- Suzuki-type Li6MgBr8 [Fm-3m]: HSE06 computed band gap Eg 6.01 eV
- C6H5N3 [P2_1/c, no. 14]: r2SCAN computed band gap Eg 3.97 eV
- SrZn(CO3)2 [R-3, no. 148]: r2SCAN computed band gap Eg 4.72 eV
- C2H6SeSCl2 [P21]: HSE06 computed band gap Eg 3.80 eV
- schiavinatoite (NbBO4): HSE06 computed band gap Eg 4.29 eV
- potassium platinum arsenide K2PtAs2 [Cmcm, no. 63]: r²SCANh computed band gap Eg 1.07 eV
- intermetallic Na5BaHg2 [Immm, no. 71]: r2SCAN computed band gap Eg 0.00 eV
- rubidium lithium molybdenum oxide RbLiMoO4 [Cc, no. 9]: r2SCAN computed band gap Eg 5.04 eV
- scandium titanium oxide Sc2TiO5 [Cmc2_1, no. 36]: DD-RSH-CAM computed band gap Eg 6.55 eV
- potassium strontium bromide K2Sr3Br8 [C2/m, no. 12]: GW (G0W0@r²SCAN) computed band gap Eg 7.49 eV
- Sr2BN2Br [R-3m, no. 166]: HSE06 computed band gap Eg 3.54 eV
- Sb2TeS2 [C2/m, no. 12]: r²SCAN+rVV10 computed band gap Eg 1.11 eV
- intermetallic LaRhAl [Pnma, no. 62]: r2SCAN computed band gap Eg 0.00 eV
- BaMg2P2 [P-3m1]: HSE06 computed band gap Eg 1.79 eV
- Mg3SeS2 [Cc, no. 9]: HSE06 computed band gap Eg 4.08 eV
- magnesium cadmium selenide MgCdSe2 [P-4m2, no. 115]: HSE06 computed band gap Eg 2.50 eV